Computed values

At the HISS level, Ta4AlGe [#124] shows an electronic DOS in a window of about ±0.4 eV centered on the Fermi energy of 0.403 states/eV per atom.